the transition state of the gas-phase protolysis YCl3 + HCOOH → Y(HCOO)Cl2 + HCl, singlet path by ωB97X-D3(BJ) → breaking yttrium–chlorine bond distance 2.70 Å, MBO of the breaking Y–Cl bond 0.47, breaking hydrogen–oxygen bond distance 1.44 Å, MBO of the breaking H–O bond 0.17, forming Y–O bond length 2.25 Å, Y–O Mayer bond order (forming bond) 0.72
gaseous YCl2(NEt2)⁺, doublet, cation of: dichloro(diethylamido)yttrium by ωB97X-D3(BJ) → Y(center)–Cl(ligand) distance 2.397 Å, Y-N internuclear distance 2.328 Å, ∠Cl–Y–Cl 128 degrees, Cl-Y-N bond angle (min.) 107 degrees, largest Cl–Y–N bond angle 110 degrees